At the r2SCAN+rVV10 level, the band of the skeletal bend at CH bonded to two C (the lower in wavenumber of 2 such; one mode per cell) at the reacting site after the step Si-H* + CoCp2 → Si-C5H5* + CoH(C5H5) on Si(100)-(2×1), with one H on each dimer atom (1.2 nm² cell) (remark: the product may have lower forms) shows a harmonic frequency ω of 581 1/cm and a harmonic frequency ω of the deuterated analog (D for H) of 500 1/cm. According to r2SCAN+rVV10, the band of the antisymmetric Si-C stretch of CH3 bonded to Si (mixed with the rock of CH3 bonded to Si; 2 modes per cell) at the reacting site after the step Ge-H* + SiMe3(NMe2) → Ge-SiMe3* + HNMe2 on hydrogen-terminated germanium (111) with one hydrogen atom on every surface atom (lateral cell size 1.2 nm²) (remark: the product may have lower forms) has a harmonic vibrational frequency (intensity-weighted average) of 695 1/cm and a harmonic frequency ω of the deuterated analog (D for H) of 544 1/cm. At the PBEsol level, the band of the skeletal bend at B bonded to two F and Ru (mixed with the Ru-F stretch of F bonded to B and Ru; the higher in wavenumber of 2 such; one mode per cell) at the reacting site before the step F* + BF2* → BF3 (earlier: BF3 dissociates at its bond to F) on clean Ru(0001) (lateral cell size 1.0 nm²) (remark: such values missed their lab check in r2SCAN+rVV10) shows a harmonic frequency ω of 550 1/cm. At the r2SCAN+rVV10 level, the band of the bend of OH bonded to two Hf (the highest in wavenumber of 3 such; one mode per cell) at the reacting site before the step O-H* + SiMe3(NMe2) → O-SiMe3* + HNMe2 on a-HfO2 (6.7 OH/nm²) (lateral cell size 1.2 nm²) (remark: such values missed their lab check in r2SCAN+rVV10; one small patch, and a learned potential made the glass) shows a harmonic frequency ω of 919 1/cm and a harmonic frequency ω of the deuterated analog (D for H) of 686 1/cm.